First-principles data

With DFT (r2SCAN), we obtain for interstitial Ru in a-SiN:H with 20 at.% H (charge q = 0, average of all cells) (remark: not checked against measurements; the glass is a bond-switching model; a lower path may be missing; an electronic state is unsure) a migration barrier over 10 Å from the lowest-energy site of 3.18 eV.